crystal; symmetry; case; method; result
NaC; I4₁/acd; +0.75% equibiaxial strain in (001); PET-OMAD-S (machine-learned potential); "energy relative to the unstrained cell 0.388 meV/atom; mean in-plane stress, positive in tension 0.471 GPa"
Mg₂ScGa₃O₈; Cm; +0.75% equibiaxial strain in (001); MACE-MPA-0+D3(BJ) (machine-learned potential); "energy relative to the unstrained cell 0.802 meV/atom; mean in-plane stress, positive in tension 1.512 GPa"
LiFe₆Ge₃Si; R3m; -1.2% axial strain in the [0001] direction; MACE-MPA-0 (machine-learned potential); "energy relative to the unstrained cell 1.055 meV/atom; uniaxial stress, positive in tension -2.258 GPa"
breithauptite (NiSb); -; +2% axial strain in the [0001] direction; MACE-MPA-0 (machine-learned potential); "energy relative to the unstrained cell 3.074 meV/atom; uniaxial stress, positive in tension 2.696 GPa"
CuO; P4₂/mmc; -0.75% axial strain in the [001] direction; PET-OMAD-S (machine-learned potential); "energy relative to the unstrained cell 0.368 meV/atom; uniaxial stress, positive in tension -1.470 GPa"
Li₂NbBiO₆; R3; -2.4% axial strain in the [11̄00] direction; SevenNet-0 (machine-learned potential); "energy relative to the unstrained cell 1.932 meV/atom; uniaxial stress, positive in tension -2.024 GPa"
Li₈PbO₆; R3̄; -1.6% axial strain in the [0001] direction; WC; "energy relative to the unstrained cell 1.071 meV/atom; uniaxial stress, positive in tension -2.177 GPa"
ScInGaAlO6; R3; +1.5% biaxial strain in the (0001) plane; PET-OMAD-S (machine-learned potential); "energy relative to the unstrained cell 5.904 meV/atom; mean in-plane stress, positive in tension 6.011 GPa"